{"formula": "TaWAs2", "sg": "#25", "xc": "GGA-PBE", "density of states within about 0.4 eV of the Fermi level [states/eV per atom]": 0.399}
{"formula": "TiWO4", "sg": "#7", "xc": "GGA-PBE", "density of states within about 0.4 eV of the Fermi level [states/eV per atom]": 0.461}